Compound; Symmetry; Method; Result
MgZn2Te3 (101); Cc; r2SCAN+rVV10; surface energy σ 0.44 J m⁻²
C40 niobium disilicide; P6222; r2SCAN+rVV10; total magnetic moment per atom 0.00 Bohr magnetons per atom